Calculated properties

Compound & Space group & Case & Functional & Remark & Result \\
\hline
wurtzite AlN with Zr on 6.25% of the cation sites and compensating vacancies on 2.08% of the cation sites & - & stress-free, one quasi-random Al44Zr3N48 cell & r²SCAN+rVV10 & - & ρ 3.467 g/cc; effective frequency of polar phonons polarised perpendicular to c 653 cm-1; effective polar phonon frequency for E ∥ c 521 cm-1 \\
lone Mo atom on a free-standing graphene membrane with a divacancy, 4 of its perimeter carbon atoms being replaced by N & - & - & RPBE on r²SCAN+rVV10 geometries & not checked against measurements; leaving the opening costs more & through-plane migration barrier across the sheet from the landing site 0.59 eV \\
amorphous Si$_{3}$N$_{4}$ film surface with NH$_{2}$ and NH site densities of 4.3 and 4.3 nm⁻², respectively & - & reaction [C11H19O2]* + HfCp(NMe2)3 → NMe2* + [C11H19O2]Hf(C5H5)(NMe2)2 (HfCp(NMe2)3 = (cyclopentadienyl)tris(dimethylamido)hafnium) at a full inhibitor layer of 2,2,6,6-tetramethyl-3,5-heptanedione (enol) (bound by Hthd + NH2* → C11H19O2* + NH3; 1.7 per nm²), less one molecule per cell,, 1.16 nm² periodic slab, gas held at 10 Pa & transition-state theory on optB88-vdW//r²SCAN+rVV10 & not checked against measurements; from a constrained structure, not a true saddle; its edge-sharing tetrahedra may be unusually reactive; one patch of a glass that a learned potential made; the final products' energy is unknown; the reference layer relaxed to a lower form; the slab has a lower form; with estimated vibrations & log10 of the net turnover frequency in s⁻¹ at 150 °C, neglecting competing reactions -54.3; log10 of the net turnover frequency in s⁻¹ at 250 °C, neglecting competing reactions -44.8; log10 of the net turnover frequency in s⁻¹ at 350 °C, neglecting competing reactions -38.4 \\
non-crystalline In–Ga–Zn oxide with [In]:[Ga]:[Zn] = 2:2:1 & - & In atom (neighbours O at 2.11, 2.16, 2.16, 2.17, 2.28 and 2.39 Å; nearest metal Ga at 3.06 Å; 2.95 Å from the defect) at interstitial H (charge 0; as H on metal; nearest metals Zn at 1.7 Å, Ga at 1.9 Å, In at 2.9 Å, Ga at 3.1 Å and In at 3.1 Å) & r2SCAN & a learned potential made the glass; the structure isn't a minimum in HSE06; this form is never the stable one in HSE06 & s-orbital spin population in the atom's PAW sphere -0.001 electrons; p spin population ρ$_{p}$ inside the atom's PAW sphere -0.001 electrons; d-projected spin population within the atomic PAW sphere 0.000 electrons \\
cubic Rh & Fm$\bar{3}$m, #225 & free-standing (110) nanofilm (thickness 0.67 nm), slab of 5 atomic layers, ordered Cl adlayer (9.8 atoms/nm²) on the top surface, 300 K, transport along [001] & RPBE on rescaled r²SCAN geometries & not checked against measurements; functionals differ widely on its moments; the adsorbed atoms are so close that they probably repel and overlap & Sharvin conductance per unit width with E$_{F}$ shifted by -0.2 eV 11.5 G₀/nm; Sharvin conductance per unit width with E$_{F}$ shifted by -0.1 eV 11.7 G₀/nm; Sharvin conductance per unit width with E$_{F}$ shifted by +0.1 eV 11.8 G₀/nm; Sharvin conductance per unit width with E$_{F}$ shifted by +0.2 eV 11.9 G₀/nm \\
an N dangling bond (backed by three Ga) near the interface of Si3N4 on the polar faces of GaN & - & 1.0 Å into the GaN from interface 2, the N face, (000-1), of GaN against Si3N4, total charge +1, reaction: N-H + H on an anion → bare N + H2 & r2SCAN & one path at one site in one model; the bonds that change differ from those named; the end was held apart, and is no minimum; the path dips below its start; a lower spin state wasn't relaxed; not checked against measurements & reaction energy (negative = exothermic) 4.08 eV \\
non-crystalline In–Ga–Zn oxide with [In]:[Ga]:[Zn] = 1:1:4 & - & O atom (neighbours Zn at 1.93 Å (which has 4 O), Zn at 1.93 Å (4 O), Zn at 1.94 Å (3 O); 2.42 Å from the defect) at interstitial H (charge 0; as H on metal; nearest metals Zn at 1.8 Å, Zn at 1.8 Å, Ga at 3.1 Å, In at 3.1 Å and Zn at 3.2 Å) & LAK on r²SCAN geometries & a learned potential made the glass; the structure isn't a minimum in HSE06; this form is never the stable one in HSE06 & ¹⁷O a$_{iso}$ -45.6 MHz; ¹⁷O hyperfine tensor eigenvalue closest to zero -18.6 MHz; principal value of A(¹⁷O) with the second-largest magnitude -18.9 MHz; largest-magnitude principal value of the ¹⁷O hyperfine tensor -99.3 MHz \\
amorphous Ga-Zn oxide (Ga:Zn = 1:5) & - & Zn atom (bonded to 4 O at 1.91 to 2.05 Å) (the higher in coupling of 2 such), defect-free, quenched sample 2 & r2SCAN & such values missed their lab check; a learned potential made the glass & ⁶⁷Zn quadrupole coupling constant (C_Q) 17.2 MHz; η (EFG) 0.19 \\
polar orthorhombic (Pca21) ZrO$_{2}$ with Lu on 3.12% of the cation sites and Ta on 3.12% of the cation sites & - & unstressed, disorder represented by a single Zr$_{30}$LuTaO$_{64}$ quasirandom cell & r²SCAN+rVV10 & - & effective coordination number of Lu 6.8; mean bond length at Lu sites 2.230 Å; effective coordination number of Zr 6.7; mean bond length at Zr sites 2.146 Å; effective coordination number of Ta 6.6; mean bond length at Ta sites 2.045 Å \\
P42/nmc HfO$_{2}$ containing 6.25 cation% Y, 6.25 cation% Gd and compensating vacancies on 3.12% of O sites & - & unstressed, disorder represented by a single Hf$_{28}$Y$_{2}$Gd$_{2}$O$_{62}$ quasirandom cell & PBEsol & not checked against measurements; the tetragonal cell is distorted, and is tetragonal only on average & shortest axis of the pseudocubic unit cell 5.103 Å; intermediate pseudocubic lattice parameter 5.106 Å; length of the longest pseudocubic cell edge 5.128 Å \\
the reaction CH3CO* + O* → CH2CO* + OH* on Co(0001) & - & - & harmonic transition-state theory on RPBE//rev-vdW-DF2 & - & log10 of the forward rate constant in s⁻¹ at 200 °C, per site at unit coverages 0.4; log10 of the forward rate constant in s⁻¹ at 300 °C, per site at unit coverages 2.6; log10 of the forward rate constant in s⁻¹ at 400 °C, per site at unit coverages 4.1; common logarithm of the rate constant of the back reaction in s⁻¹ per site, at 300 °C and unit coverages 7.5 \\
SiC & F-43m & recoiling C atom, bonded to 4 Si, 184-atom cell at 0 K, kicked about 3° off [-1-1-1], 3° from pointing at a bonded neighbour, on a line that passes 0.1 Å from the Si atom 1.9 Å ahead, one trajectory after a recoil of 46.9 eV & RPBE on r²SCAN geometries & not checked against measurements & maximum potential energy along the trajectory relative to the perfect crystal 36.75 eV \\
cubic InAuLi$_{2}$ & F$\bar{4}$3m, #216 & r2SCAN lattice parameters and atomic positions & r²SCAN + Boltzmann transport with a constant mean free path & not checked against measurements & orbital magnetoresistance with the field perpendicular to the current (three-axis average, field × mean free path = 100 T nm) 0.41 %; orbital magnetoresistance with the field perpendicular to the current (three-axis average, field × mean free path = 1000 T nm) 16 %; orbital magnetoresistance with field parallel to current (average of three axes, B times mean free path = 100 T nm) 0.32 %; orbital magnetoresistance with field parallel to current (average of three axes, B times mean free path = 1000 T nm) 9.7 % \\
hydroxylated (0001) surface of α-Al$_{2}$O$_{3}$ with a bridging OH density of 15.3 nm⁻² & - & Br atom (no bond to the surface; accepting 3 H bonds from O) of reacted HBr (split into Br (with no bond to the surface) and H (on O)), surface coverage 0.73 nm⁻² & r²SCAN+rVV10 & other products may be lower & shortest H-bond length H···A (accepted from O) 1.94 Å; height along the surface normal, measured from the adsorbate-free slab's topmost heavy atom 2.7 Å \\
InP & F-43m & Be on In's site at the P core of the 90° Shockley partial, Burgers vector 1/6⟨112⟩, line along ⟨110⟩, glide plane (111), core structure: glide set, with the double-period reconstruction, one defect per 16.7 Å of line & r2SCAN & - & shortest interatomic distance to Be at the core in charge state -1 2.17 Å; Löwdin charge on Be at the dislocation core in charge state -1 1.38 e; lowest-energy site to core center distance (q = -1) 4.3 Å; ΔV/V (Voronoi) of its most favorable site in the clean core (q = -1) -3.3 % \\
gas-phase cleavage of the parent ion SiH$_{2}$ClBr⁺ into the fragment ion SiHClBr⁺ and atomic H & - & - & ωB97M-V//ωB97X-D3(BJ) & not checked against measurements & ΔE of dissociation at 0 K 0.82 eV \\
bare Pnma-NiSi(010) (shortest cell edge along b) & - & surface Ni atom (bonded to 5 Si, and to Mg of the adsorbate; 0.1 Å below the adsorbate-free surface's top heavy atom) beside intact adsorbed MgCp2, surface coverage 0.89 nm⁻² & RPBE ΔSCF on r²SCAN+rVV10 geometries & its lab check passed, but had no case like this; the thin slab distorts; the surface is metastable, as it has a lower form; partly dissociated, with a bond stretched by over 18%; its calibration, in a metal, may not carry over; at best metastable, as a reacted form is lower & Fermi-referenced Ni 2p3/2 XPS binding energy calibrated to a single measured peak 853.13 eV \\
clean Mo(110) & - & Mo atom (bonded to 2 O and 2 Cl, and to 2 Mo of the surface) of intact adsorbed MoO2Cl2, surface coverage 0.89 nm⁻² & r²SCAN+rVV10 & partly dissociated, with a bond stretched by over 18%; at best metastable, as a reacted form is lower & height along the surface normal, measured from the adsorbate-free slab's topmost heavy atom 1.9 Å \\
non-crystalline InGaZnO$_{4}$ formed by cooling at 270 kelvin per picosecond & - & O atom (of a hydroxyl; neighbours Ga at 1.90 Å (which has 4 O), In at 2.30 Å (6 O); H at 0.971 Å; 0.97 Å from the defect) at interstitial H (charge -1; as a hydroxyl; nearest metals Ga at 2.4 Å, In at 2.6 Å, In at 2.6 Å, Zn at 3.0 Å and Ga at 3.2 Å) & r²SCAN ΔSCF & a learned potential made the glass; it may ionize in a larger cell; metals trap two of the electrons, and in HSE06 such forms are almost never as stable as charge +1; includes a lasting rearrangement of the glass; without the cell's charged background, about 0.2 eV higher per unit of positive charge & ΔE$_{B}$(O 1s) with respect to the pristine-film O average 1.56 eV \\
monoclinic ZrO$_{2}$ & - & pair made of C replacing O and Mg replacing Zr (CO–MgZr), q = +2, 3-coordinate O site, point group C1 & HSE06 at r²SCAN's lattice & - & average distance between the defect C atom and 2 neighboring O atoms 1.308 Å \\
SiGe (F-43m) with In on 3.7% of the Si sites (8.7×10²⁰ cm⁻³) & - & ordered alloy, periodic array of neutral dopants, at the undoped r2SCAN lattice, no spin-orbit coupling & HSE06 on r²SCAN geometries & not checked against measurements & Fermi level penetration into the valence band (rigid bands of the pure host, same hole density) 0.323 eV; density of states at the Fermi energy for a rigid-band model of the pristine host with equal hole density 4.3e+21 per eV per cm³ \\
bare C54-TiSi2(001) & - & reaction Ru(acac)2(CO)2 → Ru(acac)2(CO)* + CO* (with further changes of bonds; Ru(acac)2(CO)2 = bis(acetylacetonato)dicarbonylruthenium), 1.57 nm² cell & RPBE//r²SCAN+rVV10 & not checked against measurements; other bonds change too; the slab has a lower form & reaction energy to the adsorbed products, relative to the separated reactants 0.01 eV \\
fluorinated β-Ga$_{2}$O$_{3}$(010) with 11.6 F/nm² & - & ligand transfer F* + AlCl(CH3)2 → Cl* + AlF(CH3)2, which hands Cl to a top Ga atom (originally bonded to 3 F and 2 O; already with 2 Cl in place of as many F), surface area of 1.37 nm² per cell & r²SCAN+rVV10 & the surface is metastable, as it has a lower form & ZPE correction to the activation energy from the adsorbed state 0.01 eV; zero-point correction to the apparent activation barrier, measured from the separated reactants 0.06 eV; ΔZPE of adsorption before reaction 0.05 eV \\
neutral Be atom interacting with a neutral Zr atom in vacuum & - & zero of energy at infinitely separated atoms, lowest electronic state obtained & scalar-relativistic PBE0 & not checked against measurements & two-body interaction energy at 0.8 Å separation 86.59 eV; two-body interaction energy at 0.9 Å separation 54.38 eV; two-body interaction energy at 1 Å separation 33.89 eV; two-body interaction energy at 1.1 Å separation 21.13 eV; two-body interaction energy at 1.2 Å separation 13.33 eV; two-body interaction energy at 1.3 Å separation 8.628 eV \\
clean Ru(0001) & - & reaction Hf(NMe2)4 → Hf(NMe2)3* + NMe2* (Hf(NMe2)4 = tetrakis(dimethylamido)hafnium) at a full inhibitor layer of CF3COOH (bound by CF3COOH → C2O2F3* + ½ H2; 6.3 per nm²), A = 1.57 nm² per cell & r²SCAN+rVV10 & not checked against measurements; from a constrained structure, not a true saddle; the inhibitors move aside, over an unknown barrier & apparent activation energy relative to the separated reactants 4.94 eV; inhibitor-induced shift in transition-state energy (inhibited minus uninhibited surface, each at its best site) 8.13 eV \\
surface reaction CCO_ads → CO_ads + C$_{ads}$ over W(110) & - & - & rev-vdW-DF2 & this method missed its lab check & activation barrier relative to the adsorbed reactant 0.83 eV \\
AlN(000$\bar{1}$):H & - & reaction Al(CH3)3(g) + H* → Al(CH3)2* + CH4(g) (exchange with a surface group; the molecule's C atom bonds to the surface group's H atom, and the rest of the molecule stays on the surface) at a surface N atom, H-covered to 0.75 monolayer, 1.00 nm² periodic surface cell & transition-state theory on RPBE//r²SCAN+rVV10 & not checked against measurements & log10 of the gas-surface reaction rate in s⁻¹ per free site at a reactant gas pressure of 1 Torr and 1100 °C -1.9; log10 of the gas-surface reaction rate in s⁻¹ per free site at a reactant gas pressure of 1 Torr and 1350 °C -1.6; log10 of the gas-surface reaction rate in s⁻¹ per free site at a reactant gas pressure of 1 Torr and 1600 °C -1.4; log10(k/s⁻¹) from the adsorbed state at 1100 °C 9.2; log10(k/s⁻¹) from the adsorbed state at 1350 °C 9.9; log10(k/s⁻¹) from the adsorbed state at 1600 °C 10.4 \\
Si & - & pair made of interstitial Fe and interstitial H (Fe$_{i}$–H$_{i}$), M$_{tot}$ = 2 μ_B at q = +1, M$_{tot}$ = 3 μ_B at q = 0, metastable state at q = 0 & r2SCAN & one vibration describes it poorly; from an extrapolated curve; such values missed their lab check & HR factor, q = 0, starting at the q = +1 geometry 8.4 \\
CH$_{3}$CH(CH$_{2}$)NC(CH$_{3}$)NC(CH$_{2}$)CH$_{3}$* → CH$_{3}$C(CH$_{2}$)NC(CH$_{3}$)N* + CH$_{3}$CHCH$_{2}$* on Cu(111) & - & - & harmonic transition-state theory on optB88-vdW//rev-vdW-DF2 & the same calculation in rev-vdW-DF2 missed its lab check on barriers & log10(k$_{f}$/s⁻¹) at 200 °C 1.7; log10(k$_{f}$/s⁻¹) at 300 °C 3.8; log10(k$_{f}$/s⁻¹) at 400 °C 5.3; common logarithm of the rate constant of the back reaction in s⁻¹ per site, at 300 °C and unit coverages 4.2 \\
non-crystalline In–Ga–Zn oxide with [In]:[Ga]:[Zn] = 3:2:1 & - & O atom (bonded to 2 In and 2 Zn; 3.18 Å from the defect) at an O vacancy holding two H (charge +2; as one H on metal and a hydroxyl; the missing O was bonded to 2 In, 1 Ga and 1 Zn; nearest metals Ga at 1.9 Å, Zn at 2.4 Å, In at 2.7 Å, In at 3.0 Å and In at 3.7 Å) & r2SCAN & not checked against measurements; a learned potential made the glass; without the cell's charged background, about 0.2 eV higher per unit of positive charge; with the core hole its sign may differ & initial-state O 1s core-level binding energy shift relative to the O average in the defect-free film 0.51 eV; ΔE$_{B}$(O 1s, initial state) with respect to the same site in the defect-free cell 0.15 eV \\
[Hg(NH$_{3}$)$_{3}$(H$_{2}$O)$_{2}$]²⁺ complex in water & - & TBPY-5 geometry, singlet spin state & B3LYP-D4/C-PCM with no outer waters & - & shortest bond length from Hg to ammonia 2.211 Å; longest bond length from Hg to ammonia 2.326 Å; minimum Hg–O(H2O) bond distance 2.699 Å; maximum Hg–O(water) bond length 2.705 Å \\
monoclinic Al$_{7}$InN$_{8}$ & Cm, #8 & Sb replacing Al (SbAl), ordered compound, not a random alloy, Wyckoff site 2a, 4 × N at d$_{avg}$ = 1.91 Å & r²SCAN with HSE06 band edges & the host's gap may be too narrow & (2+/+) charge transition level above the VBM 2.67 eV; (2+/+) charge transition level below the CBM 1.86 eV; (+/0) charge transition level above the VBM 2.96 eV; (+/0) charge transition level below the CBM 1.57 eV \\